Compound, Symmetry, Case, Theory, Remark, Result
"N_Si–H near the SiO2-on-Si(001) interface, model 3", -, 0.8 Å into the amorphous SiO2 from interface 1, DFT (r2SCAN), one site in one model; one charge is only metastable; the same calculation in HSE06 missed its lab check, 0/-1 trap level above the silicon valence band edge 0.99 eV
"near-interface V_Ga at the Al2O3/In0.5Ga0.5As(001) interface, As-terminated", -, "8.4 Å into the In0.5Ga0.5As from interface 2, the lower As-terminated (001) face of In0.5Ga0.5As against Al2O3, at a site bonded to 4 As", hybrid DFT (HSE06), one site in one model; the defect moves or rebonds away from this site; this method missed its lab check, "Fermi contact coupling of 69Ga at the atom carrying the most spin, charge state 0 1821.4 MHz"
the aqueous cleavage of the Hf-O bond of HfF3-OHf(OH)3 (a cluster model of HfO2) by H3PO4, -, "3 further explicit waters, etchant at 1 mol/L, a path on which the metal first binds the new group", PBE0-D3(BJ)/SMD//B3LYP-D4, "this method missed its lab check; the metal has fewer neighbors than in many solids, so may react far more easily than its film; the metal may hold too few waters; ωB97M-V's barriers on metals are below measured ones; forms with a further bridge, which can be much lower, were left out", maximum Gibbs energy rise from the reactants or any minimum to a later transition state at 25 °C 44.1 kJ/mol; decadic logarithm of the Eyring–Polanyi rate per bond in s⁻¹ at 25 °C with etchant at 1 mol dm⁻³ 5.1
diamond cubic Si, Fd-3m, "Cl on Si's site, charge 0, spin 1/2, about C1 symmetry, nucleus: Si with 3 Si at 2.31 to 2.32 Å, with the most spin", hybrid DFT (HSE06), may be spin-contaminated, Voronoi spin population of the atom 0.508 electrons; s-orbital spin population in the atom's PAW sphere 0.028 electrons; PAW-sphere p spin population of the atom 0.181 electrons; Nd↑ − Nd↓ in the atom's PAW sphere -0.002 electrons
product complex for the gas-phase ligand-exchange reaction IrCl(CO)3 + Al(C2H5)3 → Ir(C2H5)(CO)3 + Al(C2H5)2Cl, -, singlet, PBE0-D3(BJ)//ωB97X-D3(BJ), not checked against measurements, enthalpy at 298 K with respect to the infinitely separated reactants -140.2 kJ/mol
a-InGaO (In:Ga = 1:1), -, "Ga atom (with a share of the trapped electrons; neighbours O at 1.89, 1.92 and 1.94 Å; nearest metal In at 2.60 Å; 1.66 Å from the defect) at an O vacancy with one H 2.1 Å away (charge -1; as H on metal; the missing O was bonded to 3 Ga; the metals nearest to the vacant site are Ga at 1.7 Å, In at 1.7 Å, Ga at 2.7 Å, Ga at 3.3 Å and Ga at 3.4 Å)", LAK ΔSCF on r2SCAN geometries, "not checked against measurements; a learned potential made the glass; metals trap two of the electrons, and in HSE06 such forms are almost never as stable as charge +1; includes a lasting rearrangement of the glass; without the cell's charged background, about 0.2 eV higher per unit of positive charge", Ga 2p XPS binding energy shift vs. the mean over Ga atoms in the defect-free film -0.11 eV
fluorite CoSi2 Σ9 (221)[1-10] symmetric tilt grain boundary with Ti replacing Si, -, 0.79 solute atoms per nm², DFT (r2SCAN), -, nearest-neighbor Ti-Si distance (shortest) 2.47 Å; nearest-neighbor Ti-Co distance (shortest) 2.61 Å; Bader charge on the titanium solute 1.34 e; normal expansion relative to the clean grain boundary -0.04 Å
bare α-Al2O3(1-102), -, "ordered monolayer of the thiol C10H5F17S (R-SH → RS* + H*, R = 1H,1H,2H,2H-perfluorodecyl, H* on a surface anion), 2.05 molecules per nm², 1 per cell", rev-vdW-DF2, this kind of calculation missed its lab check, "ML thickness (top atom of uncoated substrate to top atom of film, leaving out H) 9.1 Å"
bare 4H-SiC(11-20), -, "etch step SF6(g) → 4 F (each on 1 Si) + SF2 (on 1 C) (SF6 breaking its S-F bond), 1.07 nm² cell", transition-state theory on r2SCAN+rVV10, not checked against measurements; a spin crossing wasn't calculated, "log10 of the pseudo-first-order rate constant in s⁻¹ per free site, from the gas at 1 Torr and 25 °C 4.2; log10 of the pseudo-first-order rate constant in s⁻¹ per free site, from the gas at 1 Torr and 250 °C 3.7; log10 of the pseudo-first-order rate constant in s⁻¹ per free site, from the gas at 1 Torr and 600 °C 3.6; base-10 logarithm of the forward rate constant in s⁻¹ at 25 °C, with the adsorbed state as the initial state 10.0; base-10 logarithm of the forward rate constant in s⁻¹ at 250 °C, with the adsorbed state as the initial state 11.2; base-10 logarithm of the forward rate constant in s⁻¹ at 600 °C, with the adsorbed state as the initial state 11.9"
gaseous SeMe(NiPr2)⁻, -, "doublet, in loosely held pieces, anion of: (diisopropylamido)(methyl)selenium", ωB97X-D3(BJ), -, shortest Se–C interatomic distance 1.967 Å; Se-N internuclear distance 4.503 Å
amorphous InGaZnO_x (In/Ga/Zn molar ratio 2/1/3), -, "Zn atom (bonded to 5 O at 2.04 to 2.16 Å), defect-free, quenched sample 6", HSE06 on r2SCAN geometries, such values missed their lab check; a learned potential made the glass, electric quadrupole interaction constant C_Q(⁶⁷Zn) 17.4 MHz
bare rutile SnO2(110), -, "ordered monolayer of the thiol C11H25NS (R-SH → RS* + H*, R = 11-aminoundecyl, H* on a surface anion), 3.11 molecules per nm², 2 per cell", BEEF-vdW on rev-vdW-DF2 geometries, this kind of calculation missed its lab check; sensitive to the slab's thickness; such changes were mostly too negative, coating-induced vacuum level shift without band bending -1.11 eV
α-cristobalite SiO2(101) surface with 4.9 single silanol groups per nm², -, "band of the bend of OH bonded to Si (mixed with the Si-O stretch of OH bonded to Si; motion of the slab's own bonds; the higher in wavenumber of 2 such; one mode per cell) at the reacting site after the step O-HfCl3* + iPrOH → O-HfCl2(OiPr)* + HCl (earlier: HfCl4 binds at O-H and loses Cl as HCl), 1.6 nm² cell", r2SCAN+rVV10, not checked against measurements; the product may have lower forms, "integrated IR absorption intensity per cell, polarised along the surface normal 1.0 km/mol"
amorphous InGaZnO_x (In/Ga/Zn molar ratio 4/1/1), -, "O atom (bonded to 3 In; 3.45 Å from the defect) at interstitial H (charge -1; as H on metal; nearest metals Zn at 1.6 Å, In at 1.9 Å, Ga at 2.8 Å, In at 2.9 Å and Ga at 3.0 Å)", DFT (r2SCAN), such values missed their lab check; a learned potential made the glass; usually not the lowest form at this charge; includes a lasting rearrangement of the glass, ¹⁷O NMR quadrupolar coupling parameter C_Q 5.85 MHz; EFG tensor asymmetry 0.44
"bare Ge(100), with buckled dimers (p(2×2))", -, "surface Ge atom (bonded to 3 Ge, and to N of the adsorbate; 0.7 Å below the adsorbate-free surface's top heavy atom) beside intact adsorbed N2H4, coverage 0.78 per nm²", r2SCAN on r2SCAN+rVV10 geometries, -, "Bader effective charge of germanium in the ground state 0.24 e; Bader charge on Ge in the core-hole state, including the charge of the hole 0.04 e"
a single Zr adatom on Pt(100), -, -, r2SCAN+rVV10, -, "closest Pt separation at the diffusion saddle point (lowest-barrier hop) 2.35 Å; perpendicular height at the transition state for the most favourable hop, referenced to the clean surface's highest atom 1.76 Å; q_Bader(TS), lowest-barrier hop 1.63 e; abs(μ_spin) on the adatom (Hirshfeld, easiest-hop saddle) 0.00 Bohr magnetons"
bixbyite (Ia-3) In2O3 with a hydroxylated (111) face carrying bridging OH at an areal density of 3.4 nm⁻², -, "surface In atom (bonded to 5 O, and to Cl of the adsorbate; 1.3 Å below the adsorbate-free surface's top heavy atom) beside reacted HCl (split into Cl (on In) and H (on O)), coverage 0.56 per nm²", PBEsol ΔSCF on r2SCAN+rVV10 geometries, "its lab check passed, but had no case like this; its calibration, in a metal, may not carry over; other products may be lower", "EB(In 3d5/2) (adsorbate-free surface E_vac = 0, calibrated to one experimental line) 448.70 eV"
an O vacancy near the interface of SiO2 on the polar faces of 4H-SiC (model 3), -, "0.8 Å into the amorphous SiO2 from interface 1, the Si face, (0001), of 4H-SiC against SiO2, at a site bonded to 2 Si", DFT (r2SCAN), one site in one model; one charge is only metastable; the same calculation in HSE06 missed its lab check, thermodynamic transition level ε(+2/0) relative to the 4H-SiC valence band maximum -0.62 eV; thermodynamic transition level ε(+1/0) relative to the 4H-SiC valence band maximum -1.39 eV
one bismuth atom adsorbed on a 1T-phase ZrS2 monolayer, -, -, rev-vdW-DF2, the same calculation in r2SCAN+rVV10 missed its lab check on metal adatoms, "E_ads (vs. isolated atom, negative = bound) -1.068 eV"
initially clean Cu(111) surface with S at a coverage of 1.5 × 10¹⁴ cm⁻², -, "recoil ejection of S from the surface, kick along the outward normal to the S atom, which has 3 S-Cu bonds to the surface and is outermost, 0.66 nm² cell at 0 K", DFT (r2SCAN), this method missed its lab check on differences between elements' cohesive energies, unrelaxed removal energy of neutral S (all atoms fixed) 4.59 eV
"perovskite BaTiO3:Na,Ta (2 Na_Ba + 2 Ta_Ti per 8 f.u.)", -, "one quasi-random cell, stress-free, space group Cm, pseudocubic axes a ≤ b ≤ c", DFT-PBEsol, not checked against measurements; includes local shifts around the defects, mean Ti polar displacement ⟨ua⟩ 0.079 Å; average polar displacement of Ti along b 0.079 Å; mean polar off-centring of titanium along the c axis 0.145 Å
SiHI2_ad on the Si termination of tetragonal MoSi2(112) already bearing I adatoms at an areal density of 5.6 nm⁻², -, 1.24 nm² cell, rev-vdW-DF2, "the surface itself rearranges; the layer rearranges into a higher form than its reference, and a lower one may exist; the search may have missed a lower arrangement of the layer", Bader net charge Q_ads -0.09 e; adsorption-induced work function change -0.04 eV; highest adsorbate normal-mode frequency (harmonic approximation) 2092 cm^-1
hydroxylated w-ZnO(0001) with a bridging OH coverage of 5.6 nm⁻², -, "surface Zn atom (bonded to 3 O, and to I of the adsorbate; 1.4 Å below the adsorbate-free surface's top heavy atom) beside the adsorbed product of the step O-H* + SnI4 → O-SnI3* + HI, coverage 0.92 per nm²", HSE06 ΔSCF on r2SCAN+rVV10 geometries, "its lab check passed, but had no case like this; the slab has an unscreened polarization field; the slab's own field lowers the top's lines by roughly 0.2 eV against the substrate's; the product may have lower forms", Zn 2p3/2 relative binding energy (substrate line set to zero) 0.33 eV
nucleophilic cleavage by F⁻ of the Si–N bond in the Si(NH2)2(OH)-NHSiH3 cluster model of Si3N4 in aqueous media, -, "2 further explicit waters, etchant at 1 mol/L, an alternative to the lowest path found, associative path", PBE0-D3(BJ)/SMD//B3LYP-D4, this method missed its lab check; ωB97M-V's Si-N barriers are far below those from measured etch rates, maximum Gibbs energy rise from the reactants or any minimum to a later transition state at 25 °C 59.5 kJ/mol
monoclinic zirconia, -, "Tc on the Zr site, charge -1, spin 1, about C1 symmetry, nucleus: O with 2 Zr at 2.00 to 2.13 Å and 1 Tc at 2.02 Å, 2.02 Å from the atom with the most spin", PBEsol on HSE06 geometries, -, ¹⁷O A_iso -0.06 MHz; anisotropic ¹⁷O hyperfine coupling constant b (A∥ = a + 2b) -3.03 MHz; ¹⁷O quadrupole coupling constant -2.37 MHz; Voronoi spin population of the atom 0.046 electrons
hexagonal boron nitride, -, "B vacancy defect, at the measured lattice, charge 0, spin 1/2, about C2v symmetry, nucleus: N with 3 B at 1.44 to 1.45 Å, 2.38 Å from the atom with the most spin, mean of 4 alike", PBEsol on HSE06 geometries, may be spin-contaminated, a_iso(¹⁴N) 10.3 MHz; ¹⁴N anisotropic hyperfine constant b (A∥ = a + 2b) 2.76 MHz; Voronoi spin population of the atom 0.043 electrons
the aqueous cleavage of the Si-O bond of Si(C6H5)(OH)2-OSiH3 (a cluster model of a low-k film or a silane's monolayer) by water, -, "3 further explicit waters, in pure water, associative path", LC-ωPBE-D3(BJ)/SMD//B3LYP-D4, "this method missed its lab check; in ωB97M-V/SMD it lies below a neighboring minimum, so is no barrier from that side", "G_rel of the 3rd TS (Si–O bond scission with H transfer, T = 25 °C, zero at isolated reactants) 77.7 kJ/mol"
amorphous In-Ga-Zn oxide (In:Ga:Zn = 3:1:1), -, "O vacancy holding one H (charge 0; as H on metal; the missing O was bonded to 2 In and 1 Zn; nearest metals In at 1.9 Å, Zn at 2.0 Å, In at 2.5 Å, Ga at 3.3 Å and In at 3.5 Å)", HSE06 on r2SCAN geometries, not checked against measurements; a learned potential made the glass; it may ionize in a larger cell; this form is never the stable one in HSE06, "RMS field spread σB of the whole In, Ga and H EPR hyperfine pattern about its center of gravity 398.2 mT; root-mean-square width of the entire electron spin resonance spectrum arising from indium, gallium and hydrogen hyperfine interactions (neglecting the nucleus that broadens it most) 26.7 mT; spin PR (fraction of the ~170-atom supercell) 0.032"
P21/c HfO2 with 9.38% of the cations replaced by Al and 9.38% by P, -, "stress-free, one quasi-random Hf26Al3P3O64 cell", DFT (LDA), -, one third of the trace of the static dielectric tensor at fixed strain 16.5; lowest principal static dielectric constant at constant strain 14.2; intermediate principal value of the clamped static dielectric tensor 16.0; largest principal static dielectric constant at fixed strain 19.2
gallium phosphide, -, "As on the Ga site, net spin 1 μB at charge +1 and 0 μB at charge 0", hybrid DFT (HSE06), such energies were too low in their lab check, "vertical PL energy, conduction band electron captured by the defect at q = +1 0.90 eV; vertical absorption energy for exciting an electron from the defect at charge 0 to the conduction band 1.26 eV; vertical emission energy for radiative hole capture at charge state 0 1.00 eV; vertical optical ionization energy, hole to the valence band, initial charge state +1 1.36 eV"
Si-H bond oxidation by H2O2 in aqueous solution (Si cluster model Si(SiH3)2(OH)-H), -, "3 further explicit waters, etchant at 1 mol/L, multistep oxidation", LC-ωPBE-D3(BJ)/SMD//B3LYP-D4, this method missed its lab check, "free energy ΔG of the reaction intermediate referenced to infinitely separated reactants (adduct, 25 °C) 79.5 kJ/mol; second transition-state free energy at 25 °C for oxygen–hydrogen bond formation with hydrogen transfer and cleavage of the Si–H and O–O bonds, referenced to infinitely separated reactants 145.8 kJ/mol"
a-InGaZnO4 (6.9 OH/nm²), -, "band of the O-H stretch of weakly hydrogen-bonded OH bonded to Ga and In (one mode per cell) at the reacting site after the step O-H* + O-Si(SiCl3)Cl2* → (O)2Si(SiCl3)Cl* + HCl (earlier: Si2Cl6 binds at O-H and loses Cl as HCl; SiCl3 = trichlorosilyl), 1.2 nm² cell", DFT-PBEsol, "one small patch, and a learned potential made the glass; another conformer than in r2SCAN+rVV10; the product may have lower forms", average length of the stretching bonds 0.977 Å